{"compound": "ordered W₀.₂₅Mo₀.₇₅Se₂", "space_group": "#25", "system": "bismuth at the molybdenum position (BiMo) (site 2 of 3), 1 out of 6", "method": "GFN1-xTB (tight binding)", "remark": "doubtful: it relaxed to a cell whose proportions differ from the given one's by over 8%", "theoretical gap between filled and empty levels [eV]": 0.000}
{"compound": "In2GaAlO6", "space_group": "P-6m2", "system": "neutral O vacancy (next to 1 Ga and 3 In), 30-atom cell", "method": "PBE0@PBE", "theoretical gap between filled and empty levels [eV]": 1.519}
{"compound": "ordered Ge₂.₅Si₀.₅N₄", "space_group": "#6", "system": "neutral vacant nitrogen site (VN) (site 3 of 8), 28-atom supercell", "method": "GGA-PBEsol", "theoretical gap between filled and empty levels [eV]": 0.000}
{"compound": "RuAl₂", "space_group": "#139", "system": "neutral ruthenium-on-aluminum antisite defect (RuAl), 27-atom supercell", "method": "GGA-PBEsol", "theoretical gap between filled and empty levels [eV]": 0.000}
{"compound": "cubic perovskite PbGeO₃", "system": "gallium at the lead position (GaPb), 25% Ga substitution", "method": "LDA", "theoretical gap between filled and empty levels [eV]": 0.000}
{"compound": "ordered In₀.₅Ga₀.₅As₀.₂₅Sb₀.₇₅", "space_group": "#1", "system": "neutral vacant gallium site (VGa) (next to 4 Sb), 32-atom supercell", "method": "r²SCAN", "remark": "doubtful: the moment doesn't fit the electron count, so bands are partly filled on this k-mesh", "theoretical gap between filled and empty levels [eV]": 0.000}
{"compound": "Mn3O4", "space_group": "I41/amd", "system": "neutral O interstitial, 28-atom cell", "method": "GGA-PBE", "remark": "not the ground state; doubtful: the moment doesn't fit the electron count, so bands are partly filled on this k-mesh", "theoretical gap between filled and empty levels [eV]": 0.000}
{"compound": "ordered InAs₀.₄Sb₀.₆", "space_group": "#8", "method": "GGA-PBEsol", "theoretical gap between filled and empty levels [eV]": 0.000}
{"compound": "ordered W₀.₅Mo₀.₅STe", "space_group": "#156", "system": "indium at the molybdenum position (InMo) (next to 6 Te), 16.7% In substitution", "method": "HSEsol", "theoretical gap between filled and empty levels [eV]": 0.000}
{"compound": "ordered CoGe₀.₂₅Si₀.₇₅", "space_group": "#146", "system": "neutral cobalt-on-germanium antisite defect (CoGe), 32-atom supercell", "method": "GGA-PBEsol", "remark": "doubtful: the moment doesn't fit the electron count, so bands are partly filled on this k-mesh", "theoretical gap between filled and empty levels [eV]": 0.000}
{"compound": "stannite Cu2HgGeS4", "space_group": "I-42m", "system": "Cd substituting for Cu, 25% Cd", "method": "SCAN", "theoretical gap between filled and empty levels [eV]": 0.000}
{"compound": "ordered Cd₀.₇₅Hg₀.₂₅S₀.₅Se₀.₅", "space_group": "#25", "method": "LDA", "theoretical gap between filled and empty levels [eV]": 0.089}
{"compound": "zinc-blende InAs", "system": "neutral indium-on-arsenic antisite defect (InAs), 32-atom supercell", "method": "GGA-PBEsol", "remark": "doubtful: the moment doesn't fit the electron count, so bands are partly filled on this k-mesh", "theoretical gap between filled and empty levels [eV]": 0.000}
{"compound": "ordered WSe₁.₂₅Te₀.₇₅", "space_group": "#6", "system": "neutral tungsten-on-tellurium antisite defect (WTe) (site 2 of 3), 24-atom supercell", "method": "PBE0", "theoretical gap between filled and empty levels [eV]": 0.819}
{"compound": "HfSnSSe3", "space_group": "P3m1", "system": "Sb substituting for Se (site 1 of 3), 1 in 12", "method": "GGA-PBE", "remark": "doubtful: the moment doesn't fit the electron count, so bands are partly filled on this k-mesh", "theoretical gap between filled and empty levels [eV]": 0.000}
{"compound": "2H-MoS₂", "system": "arsenic at the sulfur position (AsS), 25% As doping, +2% biaxial strain in the (0001) plane", "method": "PBE0", "theoretical gap between filled and empty levels [eV]": 0.000}